Simulation summary

compound; symmetry; case; functional; result
monoclinic SSb6Se3Te5; #8; free-standing 2D crystal, 1-layer-thick film; HSE06+D3; "average nearest-neighbor distance ⟨dNN⟩ 2.799 Å; height difference Δz between the highest and lowest atoms 7.343 Å; a-axis length 4.121 Å; unit cell dimension b 21.56 Å"
Ba4PoI4; C2/m; -; r²SCAN+SOC; D(E) averaged from about 0.4 eV below to about 0.4 eV above EF 0.460 states/eV per atom